Calculated properties

crystal, space group, functional, result
SrGaP, "P4/nmm, tetragonal", r2SCAN meta-GGA, ΔHf -0.81 eV atom⁻¹
BaMg2O3, "Immm, orthorhombic", PET-OMat-S (machine-learned potential), directionally averaged lattice thermal conductivity κL at room temperature 7.676 W/mK; orientation-averaged phonon thermal conductivity at room temperature for isotopically pure material 7.802 W/mK